Computed values

- La2Pd6Ge [C2/m]: r2SCAN meta-GGA absorption of a small sphere in water (400 to 700 nm) 16 μm²/μm³, absorption of a small sphere in water (700 to 1350 nm) 5.4 μm²/μm³